Computed values

Crystal & Symmetry & Functional & Remark & Magnetic moment [μB per atom] \\
\hline
Bi₃InS₆ & R3m & r2SCAN+rVV10 & - & 0.00 \\
K₂Cu₄S₃ & C2/m & r²SCAN & - & 0.00 \\
Co₂Ga₂Ge & P3̄m1 & r2SCAN+rVV10 & - & 0.00 \\
In₁₂Sb₃AsO₂₈ & C2/m & HSE06 & - & 0.00 \\
AlSb2Te2Br4 & P-1 & r2SCAN+rVV10 & - & 0.00 \\
HfSiO4 & I41/amd & r2SCAN0 & - & 0.00 \\
AgGa₇Al₈Sb₁₆ & P1 & HSEsol & - & 0.00 \\
orthorhombic BeSiN₂ & - & HSE06+D3 & - & 0.00 \\
FeBe₁₂ & I4/mmm & r²SCAN & - & 0.00 \\
ordered Sr₀.₈Ca₀.₂O & I4/m & r2SCAN+rVV10 & - & 0.00 \\
ZrPtGa & Pnma & r²SCAN & - & 0.00 \\
Ca2RuO4 & Pbca & HSE06 & - & 0.00 \\
SnTe₃ & P2₁/m & r2SCAN+rVV10 & - & 0.00 \\
V₃GeC & Cmcm & r²SCAN & - & 0.00 \\
Ga₄SiO₈ & C2/m & r2SCANh & - & 0.00 \\
Cu₂VO₃(AsO₄) & Cm & r2SCAN+U+rVV10 & - & 0.00 \\
Hf2TiSe4 & C2/m & r2SCAN+rVV10 & - & 0.00 \\
Mo2O2(PO4)(P2O7) & P21/c & r2SCAN+U & the magnetic order is undecided & 0.06 \\
Nb₄GaAlC₂ & P6̄m2 & r²SCAN & - & 0.00 \\
SeOF₂ & Pca2₁ & r2SCAN+rVV10 & - & 0.00 \\
Cs₂ZnZrSe₄ & Fddd & r²SCAN & - & 0.00 \\
Sr₃Mg₁₆ & P6₃/mmc & r²SCAN & - & 0.00 \\
half-Heusler HfNiSn & F4̄3m & r²SCAN & - & 0.00 \\
LaPt3Se4 & Pm-3n & r²SCAN & - & 0.00 \\
antiperovskite La₃PbC & - & r2SCAN+rVV10 & - & 0.00 \\
RuBe₁₆Sn₈Ge₇As₃₂ & P4̄ & r²SCAN & - & 0.00 \\
Sc4Co3Ru & P4/mmm & r²SCAN & - & 0.00 \\
BiNb2O6 & C2/m & r²SCAN & - & 0.00 \\
CaPt₃Ga₂ & P6/mmm & r²SCAN & - & 0.00 \\
BiSc₃Te₂ & R3̄m & r2SCAN+rVV10 & - & 0.00 \\
Cu₃NbSe₂S₂ & Cmm2 & r²SCAN & - & 0.00 \\
Hf2Ga3Al & Cmmm & r²SCAN & - & 0.00 \\